First-principles data

Task: estimate the DFT (PBEsol) result for the band of the symmetric Si-Cl stretch of Cl bonded to Si (mixed with the skeletal bend at Si bonded to two Cl, O and Si; the 3rd highest in wavenumber of 3 such; one mode per cell) at the reacting site before the step O-Si(SiCl3)Cl2* + H2O → O-Si(SiCl3)Cl(OH)* + HCl (earlier: Si2Cl6 binds at O-H and loses Cl as HCl; SiCl3 = trichlorosilyl) on a-InGaZnO4 with 6.9 surface OH sites per nm² (cell area 1.2 nm²) (remark: one small patch, and a learned potential made the glass).
Answer: average length of the bonds undergoing the stretching vibration 2.060 angstrom

Task: estimate the rev-vdW-DF2 result for the band of the Si-O stretch of O bonded to Si and Y (the higher in wavenumber of 2 such; one mode per cell) at the reacting site before the step Y-O-H* + HfCl4 → Y-O-HfCl3* + HCl (earlier: YCp3 binds at O-H and loses Cp as CpH, then H2O replaces the grafted group's Cp with OH, releasing CpH (twice)) on hydroxylated α-cristobalite SiO2(101) (single silanols, 4.9 OH/nm²) (cell area 1.6 nm²) (remark: one OH had gained or lost an atom beforehand, which the equation doesn't show).
Answer: average length of the bonds undergoing the stretching vibration 1.596 angstrom

Task: estimate the DFT (PBEsol) result for the band of the Mo-O stretch of O bonded to three Hf and Mo (mixed with the symmetric Mo-F stretch of F bonded to Hf and Mo; one mode per cell) at the reacting site after the step O-H* + MoF6 → O-MoF5* + HF on hydroxylated (-111) face of monoclinic-phase HfO2 with singly coordinated OH at 2.3 nm⁻² and bridging OH at 2.3 nm⁻² (cell area 1.3 nm²) (remark: other bonds also changed, which the equation doesn't show; the product may have lower forms).
Answer: average length of the bonds undergoing the stretching vibration 2.025 angstrom

Task: estimate the DFT (PBEsol) result for the band of the antisymmetric Si-C stretch of CH3 bonded to Si (mixed with the rock of CH3 bonded to Si; 2 modes per cell) at the reacting site after the step O-H* + SiMe3(NMe2) → O-SiMe3* + HNMe2 on (10-10) face of AlN whose topmost Al atoms each carry one OH and whose topmost N atoms each carry one H (cell area 0.9 nm²) (remark: the product may have lower forms).
Answer: average length of the bonds undergoing the stretching vibration 1.873 angstrom

Task: estimate the rev-vdW-DF2 result for the band of the Mo-Cl stretch of Cl bonded to Mo (one mode per cell) at the reacting site after the step MoO2Cl2 → MoO2Cl* + Cl* on bare tungsten (110) substrate (cell area 1.1 nm²) (remark: the product may have lower forms).
Answer: average length of the bonds undergoing the stretching vibration 2.295 angstrom

Q: What does DFT (PBEsol) give for the band of the Si-F stretch of F bonded to Si (the higher in wavenumber of 2 such; one mode per cell) at the reacting site before the step F* + SiF3* → SiF4 (earlier: SiF4 dissociates at its bond to F) on bare Ru(0001) (1.0 nm² cell)?
A: The average length of the bonds undergoing the stretching vibration is 1.596 angstrom.

Q: What does rev-vdW-DF2 give for the band of the symmetric C-H stretch of CH3 bonded to Si (3 modes per cell) at the reacting site after the step SiMe3(NMe2) → SiMe3* + NMe2* on clean h-La2O3(0001) surface (cell area 1.2 nm²) (remark: the product may have lower forms)?
A: The average length of the bonds undergoing the stretching vibration is 1.105 angstrom.

Task: estimate the rev-vdW-DF2 result for the band of the symmetric C-H stretch of CH3 bonded to N (one mode per cell) at the reacting site after the step SiMe3(NMe2) → SiMe3* + NMe2* on pristine InP(110) (cell area 1.5 nm²) (remark: the product may have lower forms).
Answer: average length of the bonds undergoing the stretching vibration 1.114 angstrom

Q: What does rev-vdW-DF2 give for the band of the Si-N stretch of NH2 bonded to Si (4 modes per cell) at the reacting site before the step N-H* + MoO2Cl2 → N-MoO2Cl* + HCl on Si(100)-(2×1) with coadsorbed NH2 and H (one pair per dimer, all NH2 along one edge of the dimer row) (cell area 1.2 nm²)?
A: The average length of the bonds undergoing the stretching vibration is 1.758 angstrom.

Task: estimate the rev-vdW-DF2 result for the band of the C-H stretch of CH3 bonded to N (one mode per cell) at the reacting site before the step N-Hf(NH2)(NEtMe)2* + NH3 → N-Hf(NH2)2(NEtMe)* + HNEtMe (earlier: Hf(NEtMe)4 binds at N-H and loses NEtMe as HNEtMe, then NH3 replaces the grafted group's NEtMe with NH2, releasing HNEtMe) on β-Si3N4(0001) with 6.0 NH2/nm² and 6.0 NH/nm² (cell area 1.5 nm²).
Answer: average length of the bonds undergoing the stretching vibration 1.102 angstrom

Task: estimate the rev-vdW-DF2 result for the band of the antisymmetric C-H stretch of CH3 bonded to Si (4 modes per cell) at the reacting site after the step SiMe3* → SiMe2* + Me* (earlier: SiMe3(NMe2) dissociates at its bond to NMe2) on bare aluminum (111) substrate (cell area 1.1 nm²) (remark: the product may have lower forms).
Answer: average length of the bonds undergoing the stretching vibration 1.104 angstrom

Q: What does r²SCAN+rVV10 give for the band of the symmetric Mo-F stretch of F bonded to three Mo (one mode per cell) at the reacting site before the step WF5* → WF4* + F* (earlier: WF6 dissociates at its bond to F) on bare molybdenum (110) substrate (cell area 1.1 nm²)?
A: The average length of the bonds undergoing the stretching vibration is 2.182 angstrom and the longitudinal interatomic force constant (Cartesian IFC) of the bond is 5.6 eV/Å².

Task: estimate the DFT (PBEsol) result for the band of the symmetric C-H stretch of CH3 bonded to Al and Rh (one mode per cell) at the reacting site after the step AlMe3 → AlMe2* + Me* on bare rhodium (111) substrate (cell area 1.0 nm²) (remark: the product may have lower forms).
Answer: average length of the bonds undergoing the stretching vibration 1.111 angstrom

Q: What does rev-vdW-DF2 give for the band of the antisymmetric Mo-O stretch of O bonded to Mo (one mode per cell) at the reacting site after the step O-H* + MoO2Cl2 → O-MoO2Cl* + HCl on TiN(111) with 1 ML O in the next-layer N positions and H on one third of the O (cell area 0.9 nm²) (remark: an idealized termination; the product may have lower forms)?
A: The average length of the bonds undergoing the stretching vibration is 1.715 angstrom.

Task: estimate the rev-vdW-DF2 result for the band of the antisymmetric Ir-O stretch of O bonded to two Ir and Ru (one mode per cell) at the reacting site after the step RuCp2 → Ru(C5H5)* + C5H5* on Ir(111), with a quarter layer of O in fcc hollows (2×2) (cell area 1.0 nm²) (remark: the product may have lower forms).
Answer: average length of the bonds undergoing the stretching vibration 2.115 angstrom

Task: estimate the DFT (PBEsol) result for the band of the Mo-O stretch of O bonded to Mo (one mode per cell) at the reacting site after the step MoO2Cl2 → MoOCl2* + O* on bare copper (111) substrate (cell area 0.9 nm²) (remark: the product may have lower forms).
Answer: average length of the bonds undergoing the stretching vibration 1.663 angstrom

Task: estimate the rev-vdW-DF2 result for the band of the Al-O stretch of OH bonded to Al (one mode per cell) at the reacting site after the step O-H* + HfCl4 → O-HfCl3* + HCl on a-Al2O3 with 7.2 surface OH sites per nm² (cell area 1.1 nm²) (remark: one small patch, and a learned potential made the glass; other bonds also changed, which the equation doesn't show; the product may have lower forms).
Answer: average length of the bonds undergoing the stretching vibration 1.706 angstrom

Task: estimate the rev-vdW-DF2 result for the band of the symmetric Si-B stretch of BH2 bonded to two Si (one mode per cell) at the reacting site after the step B2H6(g) → BH3* + BH3(g) (at the two atoms of one dimer (bare Si and bare Si)) on otherwise H-terminated Si0.25Ge0.75(001)-(2×1) (cell area 2.5 nm²) (remark: the product may have lower forms).
Answer: average length of the bonds undergoing the stretching vibration 2.072 angstrom

Q: What does DFT (PBEsol) give for the band of the symmetric C-H stretch of CH3 bonded to Si (3 modes per cell) at the reacting site after the step SiMe3(NMe2) → SiMe3* + NMe2* on bare gold (111) substrate (cell area 1.2 nm²) (remark: the real surface's full reconstruction is left out; the product may have lower forms)?
A: The average length of the bonds undergoing the stretching vibration is 1.106 angstrom.

Task: estimate the rev-vdW-DF2 result for the band of the Si-H stretch of SiH bonded to two Ge and Si (one mode per cell) at the reacting site after the step Si2H6(g) → Si2H5* + H* (at the two atoms of one dimer (bare Si and bare Si)) on clean Si0.5Ge0.5(001)-(2×1) surface (cell area 2.5 nm²) (remark: the product may have lower forms).
Answer: average length of the bonds undergoing the stretching vibration 1.507 angstrom

Q: What does rev-vdW-DF2 give for the band of the antisymmetric Ta-N stretch of NH bonded to three Ta (mixed with the skeletal bend at NH bonded to three Ta; the higher in wavenumber of 2 such; 7 modes per cell) on θ-TaN(0001), with a full layer of NH in the places of the next N (cell area 0.9 nm²) (remark: an idealized termination)?
A: The average length of the bonds undergoing the stretching vibration is 2.100 angstrom.

Task: estimate the rev-vdW-DF2 result for the band of the S-H stretch of SH bonded to Zn (one mode per cell) at the reacting site before the step S-H* + MoO2Cl2 → S-MoO2Cl* + HCl on H2S-covered zinc-blende ZnS(110) (one molecule per topmost Zn, degree of dissociation into SH and H equal to 1/3) (cell area 1.2 nm²).
Answer: average length of the bonds undergoing the stretching vibration 1.358 angstrom

Task: estimate the r²SCAN+rVV10 result for the band of the antisymmetric C-H stretch of CH2 bonded to C and N (the higher in wavenumber of 2 such; 2 modes per cell) at the reacting site after the step Hf(NEtMe)4 → Hf(NEtMe)3* + NEtMe* on bare buckled-dimer Ge(100)-p(2×2) surface (cell area 1.3 nm²) (remark: the product may have lower forms).
Answer: average length of the bonds undergoing the stretching vibration 1.098 angstrom and longitudinal interatomic force constant (Cartesian IFC) of the bond 28.4 eV/Å²